First-principles data

- α-cristobalite SiO2(101) with 4.9 single silanols per nm², reaction O-Co(EtCp)* + H2O → O-Co(OH)* + EtCpH (co-reactant's ligand exchange; following O-H* + Co(EtCp)2 → O-Co(EtCp)* + EtCpH; the grafted Co is bonded to one O and one OH of the surface), 1.63 nm² cell: r2SCAN+rVV10 zero-point correction to the transition-state energy (relative to the separated reactants) -0.04 eV, zero-point correction to the reaction energy (from the separated reactants to the separated products) 0.04 eV